Relaxed structures from a DFT study of HN(CH3)2 adsorbed on Pt(111)

They can include metastable forms and reference structures, such as a clean host or a free molecule. Learned potentials proposed many of the starting structures, and made any amorphous part.

A slab (C2H7NPt76), relaxed in rev-vdW-DF2 with the first 38 atoms held:
86
Lattice="12.1874 0 0 -6.0937 10.5546 0 0 0 25" pbc="T T F"
Pt 0 0 6
Pt 4.811 0.555 6
Pt 9.622 1.111 6
Pt 2.245 1.667 6
Pt 7.056 2.222 6
Pt -0.321 2.777 6
Pt 4.49 3.333 6
Pt 9.301 3.889 6
Pt 1.924 4.444 6
Pt 6.735 5 6
Pt -0.641 5.555 6
Pt 4.169 6.111 6
Pt -3.207 6.666 6
Pt 1.604 7.222 6
Pt 6.414 7.777 6
Pt -0.962 8.333 6
Pt 3.849 8.888 6
Pt -3.528 9.444 6
Pt 1.283 9.999 6
Pt 3.207 0.37 8.283
Pt 8.018 0.926 8.283
Pt 0.641 1.481 8.283
Pt 5.452 2.037 8.283
Pt 10.263 2.592 8.283
Pt 2.886 3.148 8.283
Pt 7.697 3.703 8.283
Pt 0.321 4.259 8.283
Pt 5.132 4.814 8.283
Pt -2.245 5.37 8.283
Pt 2.566 5.925 8.283
Pt 7.377 6.481 8.283
Pt 0 7.036 8.283
Pt 4.811 7.592 8.283
Pt -2.566 8.147 8.283
Pt 2.245 8.703 8.283
Pt -5.132 9.258 8.283
Pt -0.321 9.814 8.283
Pt 4.49 10.369 8.283
Pt 1.611 0.185 10.541
Pt 11.23 1.293 10.536
Pt 3.856 1.852 10.533
Pt 8.664 2.411 10.54
Pt 1.287 2.962 10.54
Pt 6.095 3.516 10.535
Pt -1.28 4.072 10.544
Pt 3.529 4.63 10.542
Pt 8.341 5.184 10.543
Pt 0.963 5.74 10.536
Pt 5.774 6.296 10.542
Pt -1.597 6.848 10.535
Pt 3.209 7.405 10.539
Pt -4.164 7.961 10.541
Pt 5.457 9.076 10.531
Pt -1.918 9.625 10.54
Pt 6.434 0.726 10.584
Pt 0.652 8.529 10.575
Pt 2.871 10.185 10.583
Pt 0.013 0.012 12.836
Pt 4.79 0.577 12.815
Pt 9.652 1.147 12.826
Pt 2.249 1.682 12.836
Pt 7.068 2.268 12.828
Pt -0.304 2.79 12.837
Pt 4.5 3.346 12.836
Pt 9.315 3.908 12.843
Pt 1.934 4.45 12.837
Pt 6.745 5.018 12.837
Pt -0.632 5.565 12.839
Pt 4.181 6.115 12.839
Pt -3.2 6.678 12.836
Pt 1.618 7.205 12.831
Pt 6.431 7.786 12.835
Pt -0.97 8.327 12.829
Pt 3.887 8.882 12.813
Pt -3.523 9.454 12.84
Pt 1.296 10.021 12.977
N 1.231 9.866 15.122
H 0.809 8.93 15.206
H 3.17 9.04 15.344
H 5.42 0.209 15.361
H 9.151 0.248 15.623
H 6.813 1.301 15.616
C 6.429 0.287 15.79
C 2.557 9.839 15.786
H 6.398 0.078 16.873
H 2.425 9.661 16.866
